Computed values

[rev-vdW-DF2] diffusion of the Sc self-interstitial along the coincidence interface of Al3Sc(111) with two sheets of graphene, matched at 3:16 surface cells, rotated by 30°, graphene strained by 1.8% and 1.8% (remark: the same calculation in r2SCAN missed its lab check; an idealized interface; the defect's lowest form includes an antisite, and might come apart; a path might leave an antisite behind): lowest activation energy for migration along the boundary minus that in the bulk = 0.01 eV, migration barrier in the easiest direction minus the bulk's, plus the segregation energy = -3.69 eV
[DFT (r2SCAN)] aluminum self-interstitial diffusing along the symmetrical Σ3 (111)[1-10] tilt boundary in CsCl-structured RuAl (remark: not checked against measurements; the defect's lowest form includes an antisite, and might come apart; a path might leave an antisite behind): lowest activation energy for migration along the boundary minus that in the bulk = 1.37 eV, migration barrier in the easiest direction minus the bulk's, plus the segregation energy = -2.54 eV
[DFT (r2SCAN)] diffusion of the W self-interstitial along the coincidence interface of tetragonal WSi2(110) with N-terminated TiN(111), matched at 4:9 surface cells, rotated by 0.2°, TiN strained by 1.2% and 0.4% (remark: this method missed its lab check; an idealized interface; a path might leave an antisite behind): lowest activation energy for migration along the boundary minus that in the bulk = 0.87 eV, migration barrier in the easiest direction minus the bulk's, plus the segregation energy = -7.92 eV
[DFT (PBEsol)] diffusion of the Sc self-interstitial along the coincidence interface of Al3Sc(111) with Ti-terminated TiN(111), matched at 1:4 surface cells, rotated by 0°, TiN strained by -3.4% and -3.4% (remark: the same calculation in r2SCAN missed its lab check; an idealized interface; a path might leave an antisite behind; may depend on the cell's width; the defect's lowest form includes an antisite, and might come apart): lowest activation energy for migration along the boundary minus that in the bulk = 0.04 eV, migration barrier in the easiest direction minus the bulk's, plus the segregation energy = -0.42 eV